With r²SCAN+rVV10, we obtain for ZnAlSbTe [R3m, rhombohedral] a ν of the most intense IR absorption of 325 1/cm, an integrated molar absorption coefficient of the strongest IR line of 333 km/mol per formula unit, a total integrated infrared absorption intensity per unit volume of 6.79 km/mol per Å³, a relative contribution of the strongest band to the total infrared intensity of 43 % and a highest Γ-point phonon frequency without LO–TO splitting of 325 1/cm.
Calculations on CuCdVO4 [Cmcm, orthorhombic] with r²SCAN+U (remark: with a line 99% as strong at 714 cm⁻¹) yield a ν of the most intense IR absorption of 801 1/cm.